formula, symmetry, system, theory, remark, result
GaIn2Te2Se(100) slab, #107, 4.2 Å film, DFT (PBEsol), -, surface energy 0.26 J/m2
ScSCl, #59, "2D sheet, 3 layers", rev-vdW-DF2, -, cleavage energy 0.24 J/m2
Rh2BaSb(10-10) slab, #166, 7.8 Å film, HSE06 hybrid DFT, "doubtful: the average over energy may be far from the value at the Fermi level itself, and can even change the other way", density of states within about 0.2 eV of the Fermi level 0.358 states/eV per atom
ordered GaP0.25As0.5Sb0.25, #6, -, HSE12s, -, calculated widest gap near the Fermi level 0.743 eV; calculated gap between filled and empty levels 0.743 eV
Hf3Ti2W3C4, P3m1, "neutral W-on-Hf antisite (site 2 of 3), 48-atom cell", r2SCAN meta-GGA, -, mean outward shift of the defect site's first shell of neighbours -0.061 Å
Mg6Si2N(111) slab, #225, 4.9 Å film, DFT (PBEsol), doubtful, density of states within about 0.2 eV of the Fermi level 0.418 states/eV per atom
MnCaCsCl6, #5, "point defect I_Cl (site 1 of 3), 1 in 18", GW (G₀W₀@r2SCAN), doubtful, calculated widest gap near the Fermi level 2.946 eV
SrCa3Ge2S8, C2, -, PET-OMat-S (machine-learned potential), -, bulk modulus 42 GPa